Simulation summary

hexagonal BiCrCl$_{6}$ (P6$_{3}$, #173)
functional: r²SCAN+U+rVV10
magnetization M: 0.00 μ_B/atom

tetragonal BaFeSi$_{2}$O$_{6}$ (I4/m, #87)
functional: r²SCAN+U
density ρ: 4.01 g cm⁻³
energy relative to competing phases: 3 meV atom⁻¹

cubic MgAgP (F-43m, #216)
functional: r2SCAN
density ρ: 4.77 g cm⁻³
cohesive energy: 3.06 eV per atom

monoclinic MnBO$_{3}$ (C2/c, #15)
functional: r²SCAN+U
modulus of elasticity in shear: 67 GPa
Young's modulus E: 177 GPa

rhombohedral Be$_{2}$NH (R-3m, #166)
functional: the RPA on formation and cohesion (on PBE's orbitals)
E$_{f}$ (RPA): -0.74 eV per atom
RPA atomization energy per atom: 4.12 eV per atom

monoclinic BaMn$_{2}$N$_{2}$ (P2$_{1}$/c, #14)
functional: r2SCAN
magnetization M: 0.00 μ_B/atom

MnFeGaSe4 (I-4)
functional: r²SCAN+rVV10
mean atomic volume: 24.1 A^3/atom

hexagonal HfCo$_{3}$B$_{2}$ (P6/mmm, #191), compare: mixture
functional: PBEsol against the same mixture
PBEsol energy relative to the mixture of competing phases: -108 meV atom⁻¹